According to r²SCAN-L, a neutral vacant Mg site (Va<sub>Mg</sub>) in MgSc<sub>2</sub>Ru<sub>4</sub>Al (P4/mmm) (32-atom cell) has a density of electronic states g(E) within roughly 0.4 eV on either side of the Fermi level of 1.049 states/eV per atom. At the HISS level, In3GaAlSb5 (Imm2) shows a calculated smallest direct gap of 0.953 eV.